Computed values

We ran DFT-PBEsol on K4Ta3NbS12 (space group R3m) (remark: doubtful: the cell and its end members may not have kept one structure) and found that its mixing enthalpy with respect to R3m KNbS3 and R3m KTaS3 is -0.214 meV atom⁻¹.